optB88-vdW//rev-vdW-DF2 predicts that the reaction Ru(dmbd)* → Ru(CH3C(CH)C(CH2)CH3)* + H* on Ru(10-15) (dmbd: 2,3-dimethylbutadiene) (remark: the same calculation in rev-vdW-DF2 missed its lab check) has a reaction barrier measured from the adsorbed reactant of 0.76 eV.